DFT results

With PBEsol ΔSCF on r²SCAN+rVV10 geometries, we obtain for an N atom (in C4H12NSi; bonded to 2 C and Si) of reacted SiMe3(NMe2) (split into C4H12NSi (on C) and CH3 (on C)) on unpassivated diamond (100) 2×1 with symmetric dimers (coverage 0.99 per nm²) (remark: not checked against measurements; other products may be lower) a N 1s binding energy shift vs. N bound to 2 C and Si in gas-phase DMATMS of 0.36 eV.
With rev-vdW-DF2, we obtain for the NH2 adsorbate on Ir(100) (remark: this method missed its lab check) an E_f (vs. NH3(g), H2(g)) of -1.09 eV.
With rev-vdW-DF2, we obtain for the band of the symmetric C-H stretch of CH3 bonded to Al (one mode per cell) at the reacting site before the step O-AlMe(OiPr)* + H2O → O-Al(OH)(OiPr)* + CH4 (earlier: AlMe2(OiPr) monomer binds at O-H and loses Me as CH4) on amorphous InGaZnO4 slab bearing 6.9 OH per square nanometer of surface (1.2 nm² cell) (remark: one small patch, and a learned potential made the glass) a mean bond distance of the stretching bonds of 1.103 Å.
With RPBE//rev-vdW-DF2, we obtain for RuCl2(CO)3 adsorbed on Ru(0001) precovered with 3.9 Cl per nm² (1.02 nm² cell) (remark: the same calculation in rev-vdW-DF2 missed its lab check on clean surfaces; the layer rearranges into a higher form than its reference, and a lower one may exist) an adsorption energy ΔE_ads (exothermic negative) of -1.62 eV.
Calculations on the reaction O-In(NMe2)2* + H2O → O-In(NMe2)(OH)* + HNMe2 (co-reactant's ligand exchange; following O-H* + In(NMe2)3 → O-In(NMe2)2* + HNMe2; the grafted In is bonded to one O and one OH of the surface) on (101) surface of α-cristobalite SiO2 with 4.9 Q³ silanols per nm² (1.63 nm² cell) with rev-vdW-DF2//r²SCAN+rVV10 (remark: r2SCAN+rVV10 missed its lab check on barriers; a barrierless path may exist; a lower path may exist; the starting surface has a lower form) yield an activation energy Ea measured from the adsorbed state of 0.23 eV, an energy of the activated complex with the isolated reactants taken as zero of -0.52 eV, a backward activation energy from the adsorbed product complex of 0.38 eV and an effective barrier with desorption included (largest climb from any state to a later one along the reaction path) of 0.77 eV.
With RPBE-D3//r²SCAN+rVV10, we obtain for the NO/GaN(10-10) adsorption system with a bare substrate (coverage 1.01 per nm², intact) (remark: not checked against measurements) an adsorbate binding energy Eb (more negative = stronger binding) of -0.65 eV.
Calculations on a 6-atom Nb cluster on monolayer MoSe2 (lowest form found, unreacted with the surface) with rev-vdW-DF2 (remark: the same calculation in r2SCAN+rVV10 missed its lab check; rests on an intact structure that is metastable against reacting with the surface) yield an energy to split into supported clusters of 4 and 2 atoms of 4.73 eV.
With hybrid DFT (HSE06), we obtain for La on Hf's site next to Ta on Hf's site in monoclinic HfO2 (space group P21/c) (in its lowest form at each charge) (remark: the supercell may bias an open shell's anisotropy; not checked against measurements) an ε(0/-1) − E_VBM at ΔV/V = -1.5% (hydrostatic) of 4.810 eV, an ε(0/-1) − E_VBM at ΔV/V = +1.5% (hydrostatic) of 4.739 eV, a defect level E(0/-1) − Ev, (001) biaxial strain of -2% of 4.946 eV, a defect level E(0/-1) − Ev, (001) biaxial strain of +2% of 4.662 eV, a (0/-1) charge transition level above the VBM at -1% strain under uniaxial stress along [100] of 4.815 eV and a (0/-1) charge transition level above the VBM at +1% strain under uniaxial stress along [100] of 4.717 eV.
With B3LYP-D4/C-PCM, we obtain for transition state 2 of the ScF2(H2O)-OSc(OH)2(H2O) + HF2⁻ reaction in aqueous solution (Sc–O scission, cluster model of Sc2O3) (3 further explicit waters, etchant at 1 mol/L, a path on which the metal first binds the new group; at this point: Sc-F forms) a r(Sc–O_leaving) of 2.107 Å, a magnitude of the imaginary frequency ν‡ of 68 1/cm, a forming Sc–F bond distance of 3.400 Å and a bond angle between the attacking and departing groups of 80 deg.
With hybrid DFT (HSE06), we obtain for a N vacancy complexed with Mg incorporated on the B sublattice in c-BN (charge -1, spin 1/2, about Cs symmetry, nucleus: B with 3 N at 1.54 to 1.55 Å, with the most spin) (remark: in a test radical the isotropic part was over 25% off the all-electron value) a smallest-magnitude ¹¹B A-tensor principal component of 209 MHz, a boron-11 HFC principal value (second largest in magnitude) of 211 MHz, a ¹¹B hyperfine tensor eigenvalue of largest magnitude of 327 MHz and a core-polarization correction to the ¹¹B Fermi-contact hyperfine coupling of -51.1 MHz.
Calculations on the recoil ejection of TiCl3 from the surface of bare TiN(100) modified by 3:1 Cl-for-N replacement (5.6/nm²) (kick along the outward normal to the group TiCl3 as a whole, which has 2 Ti-Cl bonds to the surface and whose Ti lies 1.39 Å below the highest atom, 0.71 nm² cell at 0 K) with PBEsol on r²SCAN geometries (remark: not checked against measurements) yield a rigid separation energy of neutral TiCl3 from the surface (no atoms relaxed) of 3.01 eV.
With r²SCAN+rVV10//rev-vdW-DF2, we obtain for TaBr5(a) → TaBr4(a) + Br(a) on Si-terminated TaSi2(10-12) predosed to a coverage of 6.5 I atoms/nm² (1.53 nm² cell) (remark: the same calculation in rev-vdW-DF2 missed its lab check on clean surfaces' barriers; the surface itself rearranges; the layer rearranges into a higher form than its reference, and a lower one may exist; the search may have missed a lower arrangement of the layer; only an estimate, as no saddle converged) an Ea,app (from the gas-phase reactant) of 0.82 eV.
With optB88-vdW//rev-vdW-DF2, we obtain for the reaction Sc(Me-amd)3* → Sc(CH3NC(CH3)NCH2)(Me-amd)2* + H* on Al/Sc-terminated Al3Sc(111) precovered with 15.3 Al per nm² (2.03 nm² cell, Me-amd: N,N'-dimethylacetamidinate) (remark: the same calculation in rev-vdW-DF2 missed its lab check on clean surfaces' barriers; the surface itself rearranges; the layer rearranges into a higher form than its reference, and a lower one may exist) an intrinsic activation energy of the surface step, from the adsorbed reactant of 1.51 eV and an Ea,app (from the gas-phase reactant) of -1.92 eV.
With hybrid DFT (HSE06), we obtain for Y incorporated on the Al sublattice complexed with Ge incorporated on the Al sublattice in 2H-AlN (charge 0, spin 1/2, about C1 symmetry, nucleus: N with 2 Al at 1.83 to 1.84 Å, 1 Ge at 1.91 Å and 1 Y at 2.19 Å, 1.91 Å from the atom with the most spin) (remark: this charge is never the stable one) a ¹⁴N principal hyperfine coupling constant (smallest in magnitude) of 38.4 MHz, a nitrogen-14 hyperfine interaction tensor eigenvalue with the middle absolute value of 38.9 MHz, a ¹⁴N HFC tensor principal value of greatest magnitude of 56.6 MHz and a core spin-polarisation contribution to the ¹⁴N Fermi contact term of -5.26 MHz.
Calculations on an O vacancy complexed with Na incorporated on the Mg sublattice in periclase (MgO) (charge 0, spin 1/2, about C4v symmetry, nucleus: Mg with 5 O at 2.02 to 2.10 Å, 3.13 Å from the atom with the most spin, mean of 4 alike) with hybrid DFT (HSE06) yield a ²⁵Mg NQCC of 6.30 MHz, an EFG asymmetry parameter η of 0.37, a spin density integrated over the atom's Voronoi cell of 0.123 electrons, an integrated s spin density inside the atomic PAW sphere of 0.005 electrons, an integrated p spin density inside the atomic PAW sphere of 0.007 electrons and a d-orbital spin population in the atom's PAW sphere of 0.003 electrons.
Calculations on an O atom (bonded to 2 In and 2 Zn; 2.85 Å from the defect) at an O vacancy (charge +2; the missing O was bonded to 3 In and 1 Zn; nearest metals In at 2.3 Å, In at 2.3 Å, In at 2.6 Å, Zn at 2.7 Å and In at 3.3 Å) in amorphous indium zinc oxide with an atomic In:Zn ratio of 2:1 with DFT (r2SCAN) (remark: not checked against measurements; a learned potential made the glass; includes a lasting rearrangement of the glass; without the cell's charged background, about 0.2 eV higher per unit of positive charge; with the core hole its sign may differ) yield an initial-state oxygen 1s core-electron binding energy minus its mean value in the film without defects of 0.49 eV and an initial-state O 1s core-level binding energy shift relative to the same atom in the defect-free structure of 0.36 eV.
Calculations on Si on Zr's site next to Si on Zr's site in monoclinic ZrO2 (space group P21/c) (charge +1, spin 1/2, about C1 symmetry, nucleus: Si with 6 O at 1.77 to 1.90 Å, part of the defect, 5.01 Å from the atom with the most spin) with hybrid DFT (HSE06) (remark: the isotropic part lacks core polarization) yield a ²⁹Si HFC Axx (principal value of smallest magnitude) of 0.01 MHz, an intermediate-magnitude principal value of the ²⁹Si hyperfine tensor of 0.03 MHz and a largest-magnitude principal component of A(²⁹Si) of -0.68 MHz.
With RPBE//r²SCAN+rVV10, we obtain for the etch step (*N)2(*NH)Si(NH2) + HF(g) → (*N)(*NH)SiF(NH2) + *NH (HF breaking the Si-N back bond (to *N)) on amorphous Si3N4 slab bearing 4.3 NH2 and 4.3 NH per square nanometer of surface (at the Si that starts bonded to N at 1.71, N at 1.71, N at 1.81 and N at 1.85 Å, whose 1.85 Å bond breaks, 1.16 nm² cell) (remark: not checked against measurements; one patch of a glass that a learned potential made; one site of one small amorphous model; the surface is metastable, as it has a lower form) an adsorption energy ΔE_ads of the unreacted species (more negative = more strongly bound) of -0.55 eV.
With LDA on r²SCAN+rVV10 geometries, we obtain for the short-circuited W(110)/Pca2_1-Hf0.5Zr0.5O2(001)/W(110) heterostructure (8 cation planes thick, ordered alloy, bcc W strained to fit the film, abrupt single-domain model, polarization counted from cubic fluorite, with Mo in place of the metal of the electrode's first plane at its top interface, polarized away from the top interface) (remark: not checked against measurements) an Ez in the film (+z along the out-of-plane polarization) of 2.1 MV/cm.
With DFT (r2SCAN), we obtain for a Zn atom (bonded to 4 O; 3.96 Å from the defect) at interstitial H (charge +1; as a hydroxyl; nearest metals Zn at 2.3 Å, Ga at 2.6 Å, Ga at 2.7 Å, In at 2.9 Å and Zn at 2.9 Å) in amorphous In-Ga-Zn-O (In:Ga:Zn = 1:1:4) (remark: not checked against measurements; a learned potential made the glass; without the cell's charged background, about 0.2 eV higher per unit of positive charge; with the core hole its sign may differ) an initial-state zinc 1s core-electron binding energy minus its mean value in the film without defects of 0.64 eV and an initial-state Zn 1s core-level binding energy shift relative to the same atom in the defect-free structure of 0.10 eV.
With ωB97M-V//r²SCAN+rVV10, we obtain for the ligand transfer F* + Zn(CH3)2 → CH3* + ZnF(CH3), which hands CH3 to a top Al atom (originally bonded to 2 O and 2 F) on fluorinated α-Al2O3(0001), with 10.2 F per nm² (1.37 nm² cell) (remark: r2SCAN+rVV10 missed its lab check on barriers; the starting site has a lower form) an Ea from the adsorbed state of 0.09 eV, a relative energy of the transition state, with the separated reactants as zero of -0.55 eV and a backward barrier from the adsorbed product state of 0.07 eV.
Calculations on the hydroxylated β-Ga2O3(010) surface (initially 5.8 terminal OH nm⁻² and 5.8 bridging OH nm⁻²) at an adsorbed HF coverage of 5.8 nm⁻² (1.37 nm² cell) with r²SCAN+rVV10 (remark: the starting surface has a lower form) yield a mean QTAIM (Bader) atomic charge in the starting surface, surface O subsequently bonded to 1 added H of -1.25 e and a mean net atomic charge (Bader) after modification, surface O with 1 added H neighbors of -1.24 e.
Calculations on Re incorporated on the Si sublattice in 4H-SiC (space group P6_3mc) (4H polytype, charge +2, spin 1/2, on the quasi-cubic site of Si, about C1 symmetry, nucleus: Re with 4 C at 1.94 to 1.95 Å, part of the defect and with the most spin) with hybrid DFT (HSE06) yield a spin density integrated over the atom's Voronoi cell of 0.705 electrons, an integrated s spin density inside the atomic PAW sphere of 0.009 electrons, an integrated p spin density inside the atomic PAW sphere of -0.001 electrons and a d-orbital spin population in the atom's PAW sphere of 0.714 electrons.
Calculations on an O atom (bonded to 4 In; 3.55 Å from the defect) at interstitial H (charge -1; as H on metal; nearest metals Ga at 1.6 Å, In at 2.3 Å, In at 3.0 Å, Ga at 3.4 Å and In at 3.5 Å) in amorphous indium gallium oxide with an atomic In:Ga ratio of 3:1 with LAK on r²SCAN geometries (remark: such values missed their lab check; a learned potential made the glass; usually not the lowest form at this charge; includes a lasting rearrangement of the glass) yield a C_Q (e²qQ/h) of ¹⁷O of -1.53 MHz.